Computed values

ordered CaSe₀.₅S₀.₅ in #166
functional: r²SCAN
mean longitudinal polar phonon: 38 meV

BaTbAgTe₃ in #63
functional: r2SCAN+rVV10 and r2SCAN
mean longitudinal polar phonon: 17 meV

Ca3Zr2SnN6 in C2/m
functional: r²SCAN
mean longitudinal polar phonon: 71 meV

O3-NaScO2 in R-3m
functional: r²SCAN
mean longitudinal polar phonon: 77 meV

orthorhombic MgSnN₂
functional: r²SCAN
mean longitudinal polar phonon: 82 meV

Cu₂MgSiSe₃S in #8
functional: r²SCAN
mean longitudinal polar phonon: 38 meV

LiBaSb in P63/mmc
functional: r2SCAN+rVV10 and r2SCAN
mean longitudinal polar phonon: 18 meV

PdGeSeS₂ in #12
functional: r2SCAN+rVV10 and r2SCAN
mean longitudinal polar phonon: 39 meV

Sr2ZnHfS5 in Cmc21
functional: r²SCAN
mean longitudinal polar phonon: 29 meV

Mg2GeS4 in Pnma
functional: r²SCAN
mean longitudinal polar phonon: 45 meV

ordered InAs₀.₂₅P₀.₇₅ in #215
functional: r2SCAN+rVV10 and r2SCAN
mean longitudinal polar phonon: 39 meV

ordered Mg₀.₅Zn₀.₅Se in #122
functional: r2SCAN+rVV10 and r2SCAN
mean longitudinal polar phonon: 36 meV

Ba₂CdSe₃ in #62
functional: r2SCAN+rVV10 and r2SCAN
mean longitudinal polar phonon: 21 meV

FeGeS in P21/c
functional: r²SCAN
mean longitudinal polar phonon: 40 meV

BaAg₂SnSe₄ in #23
functional: r2SCAN+rVV10 and r2SCAN
mean longitudinal polar phonon: 16 meV

Sr3P3N7 in P2/c
functional: r²SCAN
mean longitudinal polar phonon: 57 meV

CsHoS₂ in #166
functional: r2SCAN+rVV10 and r2SCAN
mean longitudinal polar phonon: 33 meV

Cu₆NbVSe₈ in #111
functional: r²SCAN
mean longitudinal polar phonon: 28 meV

LaOS in Cmce
functional: r²SCAN
mean longitudinal polar phonon: 46 meV

La2MgHfO6 in P21/c
functional: r²SCAN
mean longitudinal polar phonon: 66 meV

Bi2Sb2Te3Se3 in R3m
functional: r2SCAN+rVV10 and r2SCAN
mean longitudinal polar phonon: 17 meV

ordered AlSb₀.₂₅As₀.₇₅ in #215
functional: r2SCAN+rVV10 and r2SCAN
mean longitudinal polar phonon: 47 meV

Cd3O2Cl2 in P21/c
functional: r²SCAN
mean longitudinal polar phonon: 31 meV

BaP₃ in #14
functional: r2SCAN+rVV10 and r2SCAN
mean longitudinal polar phonon: 19 meV